DFT results

compound  case  theory  remark  total-energy difference (strained minus stress-free cell) [meV per formula unit]  mean in-plane stress σ∥ (tension positive) [GPa]
perovskite CaHfO3  (001) film at -2% biaxial strain, space group P21/m  LDA  not checked against measurements  55.4  -7.5